Calculated properties

| Crystal | Symmetry | Functional | Volume per atom [Å3/atom] |
|---|---|---|---|
| SrReF6 | #148 | HSE06 hybrid DFT | 20.8 |
| SrKTlO2 | #12 | vdW-DF-C09 | 20.6 |
| InAlTe2 | Cm | rVV10 | 32.7 |
| Pt5Sn2 | #123 | MACE-MPA-0 (machine-learned potential) | 18.0 |
| YSc2In3Te4S2 | #5 | HSE06 hybrid DFT | 29.5 |
| Au2GeSTe2 | #156 | r2SCAN meta-GGA | 22.4 |
| Cu3Ge | #221 | mBEEF | 12.4 |
| RbAcSe2 | #194 | SevenNet-0 (machine-learned potential) | 37.4 |